Calculated properties

r2SCAN gives the (100) CaSc2Te4 surface [Pnma] a γ_surf of 0.34 J/m². r2SCAN gives LaCuZn4 [P-6m2] an enthalpy of formation of -0.33 eV atom⁻¹.